DFT results

Compound; Case; Theory; Remark; Result
the reaction N2H4* → 2 NH2* on Ni(111); -; harmonic transition-state theory on RPBE//rev-vdW-DF2; -; "log10 of the forward rate constant in s⁻¹ (200 °C) 9.3; log10 of the forward rate constant in s⁻¹ (300 °C) 10.1; log10 of the forward rate constant in s⁻¹ (400 °C) 10.7; log10 of the backward rate constant in s⁻¹ (300 °C, per site at unit coverages) -2.7; log10 of the reaction probability per collision from the gas (300 °C) -4.1"
HBr on clean In0.5Ga0.5As(110); intact molecule, surface coverage 0.69 nm^-2; ωB97M-V//r²SCAN+rVV10; "the same calculation in r2SCAN+rVV10 missed its lab check; the alloy is an ordered stand-in; at best metastable, as a reacted form is lower in r2SCAN+rVV10"; adsorption energy (negative if bound) -0.45 eV